Simulation summary

crystal & case & method & remark & result \\
\hline
GaN (gallium nitride) & point defect $\mathrm{Au_{Ga}}$, in its lowest form at each charge & r2SCAN & not checked against measurements & lowest eigenvalue of the elastic dipole tensor in charge state +1, with the Fermi level at the VBM (positive for lattice expansion) 8.6 eV; intermediate principal value of the force dipole tensor (elastic dipole, positive for dilation of the crystal) in the +1 charge state, E$_F$ at the valence band top 10.5 eV; largest principal value of the elastic dipole tensor in charge state +1 with the Fermi level at the VBM (positive for lattice expansion) 10.5 eV \\
monoclinic ZrO$_2$ & point defect $\mathrm{Os_{Zr}}$, in its lowest form at each charge & DD-r2SCAN & the supercell may bias an open shell's anisotropy; not checked against measurements & lowest eigenvalue of the elastic dipole tensor in charge state -1, with the Fermi level at the VBM (positive for lattice expansion) -5.9 eV; intermediate principal value of the force dipole tensor (elastic dipole, positive for dilation of the crystal) in the -1 charge state, E$_F$ at the valence band top 0.7 eV; largest principal value of the elastic dipole tensor in charge state -1 with the Fermi level at the VBM (positive for lattice expansion) 4.5 eV \\